{"compound": "S at the W Σ3 (112) symmetric tilt GB with [1-10] tilt axis (bcc)", "system": "one solute atom per 0.74 nm²", "method": "RPBE", "remark": "only its sign in r2SCAN was checked against measurements", "Rice-Wang change in the work of separation per solute atom (negative if embrittling) (solute left where the cleavage finds it) [eV]": -3.43}